Calculations on the (001) face of orthorhombic zinc tin oxide (ZnSn2O5) [Cmcm, no. 63] (10.4 Å thick film) with PBE+D3 yield an E_vac − E_CBM of 5.93 eV.